First-principles data

tetragonal Ga<sub>8</sub>Sn (space group #139) was studied in PET-MAD-S 1.6 (machine-learned potential), where its formation energy equals 0.17 eV per atom. tetragonal PtB (space group #139) was studied in PET-MAD-S 1.6 (machine-learned potential), where its formation energy equals -0.16 eV per atom. monoclinic RhNbO<sub>4</sub> (space group #13) was studied in GGA-PBEsol, where its formation energy equals -1.88 eV per atom. monoclinic Ge<sub>2</sub>SbTeSe<sub>2</sub> (space group #6) was studied in MACE-MPA-0 (machine-learned potential) (remark: doubtful: it includes the strain energy of another functional's geometry), where its formation energy equals -0.09 eV per atom. hexagonal YbZnPb (space group #186) was studied in LDA (remark: doubtful: it includes the strain energy of another functional's geometry), where its formation energy equals -0.47 eV per atom. A 2D form of monoclinic HfZr<sub>2</sub>Se<sub>3</sub>Te<sub>3</sub> (space group #8) (1-layer-thick film) was studied in optB86b-vdW (remark: doubtful: it includes the strain energy of another functional's geometry), where its formation energy equals -1.01 eV per atom. tetragonal HfPdNi (space group #107) was studied in SevenNet-0 (machine-learned potential), where its formation energy equals -0.61 eV per atom. Within HSE, monoclinic Ga2S3 (space group Cc) is found to have a formation energy of -0.77 eV per atom. When it is measured, the formation enthalpy is -122.8 kcal/mol (298 K).